A (010) thin film of strontium tungsten oxide (SrWO₄) (about 12 Å thick (on the ordered crystal's own axes), with Se for the outermost O) was studied in DFT-LDA, where its calculated band gap equals 1.15 eV.
the (010) V₃Cu surface (Cmmm) (5.8 Å film) was studied in HSE06 hybrid DFT, where its calculated band gap equals 0.00 eV.
Within DFT (PBEsol), Ba₄SO₃ (P4̄3m) is found to have a calculated band gap of 2.26 eV.
Within N12-SX, Na₂GaF₅ (C2/m) is found to have a calculated band gap of 7.89 eV.